Simulation summary

Sn2Hg2Ag4Se7S (Pm, No. 6) / r2SCAN / atomic volume: 27.7 Å3/atom
NiTi2 (Fd-3m, No. 227), Ti-site Lu (Lu_Ti) (14-fold site), sublattice concentration 1/16 / r2SCAN / unit-cell parameter a: 11.31 Å / average bond length at the dopant site (14 nearest neighbors): 2.966 Å / ΔV_atom/V_atom: 1.933 %
InRhIrZr (I-4m2, No. 119), neutral vacancy on the Rh sublattice (V_Rh), 32 atoms/cell / r2SCAN / electronic density of states near the Fermi level (within about 0.4 eV): 0.345 states/eV per atom
Al3Rh (P6_3/mmc, No. 194), (11-20) facet, 8.5 Å thick layer / HSE06 / electronic density of states near the Fermi level (within about 0.2 eV): 0.227 states/eV per atom
FeIr5 (P4/mmm), Ni substituting for Fe, 1 in 8 / r2SCAN (remark: doubtful) / substitution energy: 0.15 eV
GaScY, (100) thin film, thickness t ≈ 8 Å (ordered-cell indices), Cd substitution at the outermost Ga sites / SG4 / electronic density of states near the Fermi level (within about 0.2 eV): 1.481 states/eV per atom
Al3InP2As2 (Amm2, No. 38), neutral vacancy on the As sublattice (V_As) (next to 2 Al and 2 In), 32 atoms/cell / r2SCAN / average outward breathing displacement of the defect's nearest neighbours: -0.205 Å / maximum atomic displacement in the host lattice: 0.530 Å
In2YKCl6 (R3, No. 146), Y-site Zr (Zr_Y), sublattice concentration 1/4 / DD-r2SCANH (remark: doubtful) / calculated largest gap near EF: 3.233 eV